## amorphous oxide with a metal composition of In:Ga:Zn = 5:1:3, O atom (bonded to 4 In; 3.46 Å from the defect) at interstitial H (charge +1; as a hydroxyl; nearest metals Zn at 2.4 Å, In at 2.6 Å, Ga at 2.6 Å, In at 2.8 Å and In at 3.1 Å)
LAK on r2SCAN geometries results
remark: such values missed their lab check; a learned potential made the glass
¹⁷O C_Q: 2.34 MHz